1. BeCu2SiSe4 (I-42m, tetragonal), arsenic incorporated on the selenium sublattice (AsSe), 1/16 substitution: HSE06 hybrid DFT computed largest spacing between adjacent energy levels near the Fermi level 1.141 eV, computed electronic gap between occupied and empty levels 0.000 eV
2. NbRuP (Pnma, orthorhombic), (010) facet, thickness t = 5.6 Å: GGA-PBEsol near-Fermi-level density of states (DOS, window half-width ≈ 0.2 eV) 0.716 states/eV per atom
3. LaZr2Ir2 (I4/mmm), neutral La-on-Zr antisite, 25-atom cell: HSE06 hybrid DFT near-Fermi-level density of states (DOS, window half-width ≈ 0.4 eV) 0.640 states/eV per atom
4. ThAsS (P4/nmm, tetragonal), (100) facet, thickness t = 9.9 Å: HSE06 hybrid DFT (remark: doubtful: it includes the strain energy of another functional's geometry) surface energy per unit area 1.04 J m-2